When Al5Ni2CoRu (#25) (at 4 GPa) is calculated with PBEsol, the calculated Eg is 0.00 eV.
We ran PBE+D3(BJ) on Pb4CdSe5 (#119) and found that its effective mass of electrons is 0.59 m_0.
We ran PBEsol on tetragonal barium acetylide (#139) and found that its calculated Eg is 1.36 eV.
When AlIn5P6 (#156) is calculated with GFN1-xTB (tight binding), the C44 is 20.75 GPa, the ν (Hill average) is 0.329, the calculated Vickers hardness (empirical relation) is 3.952 GPa, the polycrystalline longitudinal sound velocity is 4.922 km/s, the transverse sound velocity vt of the polycrystalline aggregate is 2.485 km/s and the θD^el is 281.1 K.
We ran MS2 on a 2D sheet of MoWS4 (-1% uniaxial strain in its plane, at right angles to a shortest lattice vector) and found that its calculated Eg is 1.75 eV.
We ran PBE on Cu6CTe (#187) and found that its mean atomic volume is 14.6 Å3/atom.
When ZnCdSeTe (#25) (-1% biaxial strain in the (001) plane) is calculated with PET-MAD-S 1.6 (machine-learned potential), the mean atomic volume is 28.4 Å3/atom.
We ran r²SCAN on Al2Ga2PAs3 (#115) (-0.5% biaxial strain in the (001) plane) and found that its low-frequency dielectric constant is 11.3.
When copper (Cu) (at 8 GPa) is calculated with PBEsol, the electronic DOS in a window of about ±0.2 eV centered on the Fermi energy is 0.288 states/eV per atom, the Fermi-surface average of vF is 11.12 10⁵ m/s and the m.p. is 1712 K. Experimentally, Cu (Fm-3m) at ambient pressure has a melting point of 1083 °C (annealed).
We ran r²SCAN on Ga2InSc2La2N7 (#44) (on the lattice of Y2Sc2InGa2N7) and found that its calculated Eg is 0.61 eV.
We ran SevenNet-l3i5 (machine-learned potential) on Ni3Pd3FeTi (#115) and found that its formation energy is -0.31 eV/atom.
When HfAl2BaO6 (#123) is calculated with PBE, the effective mass of electrons is 0.54 m_0.